First-principles data

compound & system & functional & remark & mean energy of reaction per molecule [eV] & reaction energy for returning the most weakly bound molecule to the layer [eV] \\
\hline
W(110), with half a layer of O in threefold hollows (2×1) & full inhibitor layer of (dimethylamino)trimethylsilane (bound by SiMe3(NMe2) → SiC3H9* + C2H6N*), 1.70 nm² cell, 1.2 molecules per nm² & RPBE//r²SCAN+rVV10 & r2SCAN+rVV10 missed its lab check on layers' densities and losses; sensitive to the site & 0.43 & 0.72 \\